Simulation summary

TiPtSi (space group Pnma), -4.5% isotropic strain within the (001) plane; r²SCAN; strain energy 71.27 meV atom⁻¹; average in-plane stress (tensile positive) -18.28 GPa
rhombohedral AgBiSe2 (space group R-3m), -2.4% biaxial strain in the (11-20) plane; SevenNet-0 (machine-learned potential); strain energy 6.488 meV atom⁻¹; average in-plane stress (tensile positive) -1.746 GPa
MgZnO<sub>2</sub> (space group P4/mmm), ε<sub>biax</sub> = +3% in the (001) plane, all other strains zero; LDA+U; strain energy 19.31 meV atom⁻¹; average in-plane stress (tensile positive) 10.94 GPa
Cd<sub>6</sub>S<sub>3</sub>SeTe<sub>2</sub> (space group P3m1), +2% isotropic strain within the (11-20) plane; PET-OMat-S (machine-learned potential); strain energy 4.933 meV atom⁻¹; average in-plane stress (tensile positive) 1.336 GPa
4H-SiC, +3% isotropic strain within the (0001) plane; GFN1-xTB (tight binding); strain energy 29.45 meV atom⁻¹; average in-plane stress (tensile positive) 13.23 GPa
GeSi<sub>3</sub> (space group C2), -1.5% isotropic strain within the (001) plane; MACE-MPA-0 (machine-learned potential); strain energy 3.634 meV atom⁻¹; average in-plane stress (tensile positive) -1.761 GPa
MgLa<sub>2</sub>TiO<sub>6</sub> (space group P2<sub>1</sub>/c), -0.8% axial strain in the [100] direction; CHGNet 0.3.0 (machine-learned potential); strain energy 0.393 meV atom⁻¹; stress along the uniaxial loading direction (positive for tension) -1.239 GPa
Hf<sub>5</sub>N<sub>5</sub>O<sub>2</sub> (space group C2/m), +0.8% isotropic strain within the (001) plane; PET-OMat-S (machine-learned potential); strain energy 2.495 meV atom⁻¹; average in-plane stress (tensile positive) 4.261 GPa
FeCo<sub>4</sub>Ni<sub>3</sub> (space group P3m1), shear strain of +3.6% between the [11-20] and [1-100] directions; MEAM (force field); strain energy 3.945 meV atom⁻¹; shear stress component 3.164 GPa
Li4PCl (space group R-3m), -3% biaxial strain in the (0001) plane; PET-OMat-S (machine-learned potential); strain energy 8.815 meV atom⁻¹; average in-plane stress (tensile positive) -2.708 GPa
Al4P3Sb (space group R3m), +2% uniaxial strain along [0001]; PBE; strain energy 3.653 meV atom⁻¹; stress along the uniaxial loading direction (positive for tension) 2.582 GPa
Mo<sub>2</sub>SSe<sub>3</sub> (space group P-3m1), +1.6% isotropic strain within the (0001) plane; PET-OMat-S+D3(BJ) (machine-learned potential); strain energy 6.738 meV atom⁻¹; average in-plane stress (tensile positive) 3.453 GPa
Ge<sub>2</sub>SSe, 2D sheet, ε<sub>biax</sub> = +1% in plane; PET-MAD-S 1.6 (machine-learned potential) (remark: doubtful: it relaxed to a cell whose proportions differ from the given one's by over 8%); strain energy 1.147 meV atom⁻¹; avg. in-plane σ<sub>2D</sub> (tension > 0) 0.418 N/m
MAX-phase Mo<sub>2</sub>GaC, +1.2% isotropic strain within the (0001) plane; PET-OMAD-S (machine-learned potential); strain energy 2.312 meV atom⁻¹; average in-plane stress (tensile positive) 2.383 GPa
MnFe2Co2Ni7 (space group Pmmm), -1% biaxial strain in the (001) plane; MEAM (force field); strain energy 1.929 meV atom⁻¹; average in-plane stress (tensile positive) -2.780 GPa
cubic CsO4Cl (space group F-43m), +0.8% biaxial strain in the (001) plane; PW91; strain energy 0.221 meV atom⁻¹; average in-plane stress (tensile positive) 0.202 GPa
Ga<sub>2</sub>NAs (space group P3m1), shear strain of +3% between the [11-20] and [1-100] directions; PBE (remark: doubtful); strain energy 1.307 meV atom⁻¹
In<sub>4</sub>Ga<sub>3</sub>AlN<sub>8</sub> (space group P3m1), ε<sub>biax</sub> = -1.5% in the (11-20) plane, all other strains zero; MACE-MPA-0 (machine-learned potential); strain energy 6.083 meV atom⁻¹; average in-plane stress (tensile positive) -4.839 GPa
rock-salt HfC, shear strain of +2.25% between the [001] and [110] directions; PET-MAD-S 1.6 (machine-learned potential); strain energy 3.061 meV atom⁻¹; shear stress component 3.530 GPa
GaAlP2 (space group R3m), -2.25% biaxial strain in the (11-20) plane; PBEsol; strain energy 11.67 meV atom⁻¹; average in-plane stress (tensile positive) -4.148 GPa
WMoSSe<sub>3</sub> (space group P3m1), +1.6% strain along [11-20], no Poisson relaxation; PBE+D3(BJ); strain energy 2.859 meV atom⁻¹; stress along the uniaxial loading direction (positive for tension) 3.068 GPa
hexagonal InN, -4.5% isotropic strain within the (10-10) plane; PBEsol; strain energy 42.88 meV atom⁻¹; average in-plane stress (tensile positive) -9.852 GPa
α-MgCl<sub>2</sub>, +2% isotropic strain within the (0001) plane; PBE+D3(BJ); strain energy 4.454 meV atom⁻¹; average in-plane stress (tensile positive) 1.602 GPa
Zn2GeSiN4 (space group P21), +3% biaxial strain in the (100) plane; PBE; strain energy 21.88 meV atom⁻¹; average in-plane stress (tensile positive) 10.20 GPa
InAl<sub>3</sub>N<sub>4</sub> (space group Cm), -0.5% axial strain in the [001] direction; PBE+D3(BJ); strain energy 0.229 meV atom⁻¹; stress along the uniaxial loading direction (positive for tension) -1.253 GPa
Ge<sub>3</sub>Si<sub>3</sub>N<sub>8</sub> (space group C2), -0.5% axial strain in the [100] direction; PBE; strain energy 0.291 meV atom⁻¹; stress along the uniaxial loading direction (positive for tension) -1.628 GPa
HfZrO<sub>4</sub> (space group Pc), -0.8% isotropic strain within the (001) plane; PBEsol; strain energy 1.816 meV atom⁻¹; average in-plane stress (tensile positive) -3.301 GPa
trigonal K<sub>2</sub>GeF<sub>6</sub>, -1% axial strain in the [0001] direction; PBEsol; strain energy 0.413 meV atom⁻¹; stress along the uniaxial loading direction (positive for tension) -0.440 GPa
Fe2CoNi (space group P4/mmm), -1.5% biaxial strain in the (001) plane; PET-OMat-S (machine-learned potential); strain energy 2.783 meV atom⁻¹; average in-plane stress (tensile positive) -2.310 GPa
Ga<sub>6</sub>N<sub>5</sub>P (space group Cm), +3% isotropic strain within the (001) plane; PBEsol; strain energy 19.75 meV atom⁻¹; average in-plane stress (tensile positive) 8.120 GPa
W<sub>2</sub>MoSi<sub>6</sub> (space group C222), -1.2% isotropic strain within the (100) plane; PBEsol; strain energy 6.609 meV atom⁻¹; average in-plane stress (tensile positive) -6.791 GPa
CoNi<sub>2</sub>Si<sub>6</sub> (space group Immm), ε<sub>biax</sub> = -1.5% in the (001) plane, all other strains zero; GFN1-xTB (tight binding); strain energy 5.311 meV atom⁻¹; average in-plane stress (tensile positive) -4.270 GPa